{"compound": "tetragonal CaNiGe", "space_group": "P4/nmm", "method": "DFT (r2SCAN)", "mass density [g/cm3]": 4.98, "decomposition energy ΔEd (compound minus competing phases) [meV/atom]": 21, "atomisation energy per atom [eV per atom]": 4.10, "density of states at the Fermi level [per eV per atom]": 0.70}
{"compound": "PbTi2O5", "space_group": "Pmmn", "method": "r2SCAN+U", "theoretical E_gap [eV]": 2.93}